Simulation summary

CoSi (space group P213), Si-site vacancy (V_Si) / r2SCAN + dilute-defect thermodynamics with r2SCAN vibrations (remark: this method missed its lab check on diffusion in compounds; the vibrations' electronic state is unsure) / log10 of the equilibrium defect concentration per lattice site at 400 °C in the stoichiometric crystal -9.8 / log10 ceq (per lattice site) at 400 °C, Co-rich by 0.2 at.% -7.2 / log10 ceq (per lattice site) at 400 °C, Si-rich by 0.2 at.% -15.1
removal of one neutral chlorine atom from CF2Cl⁺ in vacuum to leave CF2⁺ / ωB97M-V//ωB97X-D3(BJ) (remark: not checked against measurements) / energy of dissociation at 0 K 5.03 eV